Simulation summary

crystal; case; method; remark; change in peak energy of the proposed reaction pathway from the clean surface, both referenced to the gas phase [eV]
the reaction Al(CH3)2Cl* → Al(CH3)2* + Cl* on Al/Ir-terminated IrAl(110) precovered with 7.8 Cl per nm²; 1.02 nm² cell; rev-vdW-DF2; "this method missed its lab check on clean surfaces' barriers; the layer rearranges into a higher form than its reference, and a lower one may exist; no saddle was found on the path; the clean surface's value is doubtful"; 3.37
reaction Ni(iPr-dad)2* → Ni(iPr-dad)* + iPr-dad* on Al/Ni-terminated NiAl(110) precovered with 12.2 Al per nm²; 1.64 nm² cell, iPr-dad: 1,4-diisopropyl-1,4-diazabutadiene; rev-vdW-DF2; "this method missed its lab check on clean surfaces' barriers; the barrier may be too high, as the path starts above the reactants' lowest state; no saddle was found on the path; it binds differently on the clean surface; the clean surface's value is doubtful"; 0.99